Simulation summary

Calculations on tetragonal AgCu2PSe4 (I-42m, no. 121) with LDA (remark: doubtful: it includes the strain energy of another functional's geometry) yield an E_form of -0.10 eV/atom.
With r2SCAN, we obtain for tetragonal Ga4NAs2P (I-42m, no. 121) a crystal density of 5.247 g/cm³, a mean distance to the closest neighbouring atom of 2.162 Å, a unit-cell edge length a of 5.328 Å, a length of lattice vector c of 10.56 Å and a mean distance between the phosphorus site and the 4 closest atoms of 2.424 Å.
Calculations on trigonal MgLaAlPb2 (P3m1, no. 156) with r2SCAN yield a calculated Eg of 0.00 eV.
With MACE-MPA-0 (machine-learned potential), we obtain for triclinic Os2AlInO8 (P-1, no. 2) a K0 of 187 GPa.
Calculations on tetragonal BaPdZn3 (I4mm, no. 107) with PET-OMAD-S (machine-learned potential) yield an elastic stiffness constant C44 of 25.26 GPa, a Poisson's ratio (Voigt–Reuss–Hill average) of 0.354, an aggregate compressional wave velocity VP of 3.360 km s⁻¹, an aggregate shear-wave velocity VS of 1.596 km s⁻¹ and a θD from elastic constants of 194.3 K.
With r2SCAN, we obtain for rhombohedral NaYIn2I6 (R3, no. 146) a unit-cell edge length a of 8.428 Å, a length of lattice vector c of 21.07 Å, a crystal density of 4.239 g/cm³ and a mean distance to the closest neighbouring atom of 3.134 Å.
Calculations on rhombohedral GaAl3PSb3 (R3m, no. 160) with PBEsol (remark: without LO-TO splitting) yield a top zone-centre optical mode of 418 cm^-1.
Calculations on rhombohedral MnPtH6 (R-3, no. 148) with PBEsol (remark: doubtful: the gap is so narrow that the bands may be inverted) yield a mh* (harmonic average over directions) of 0.265 m0.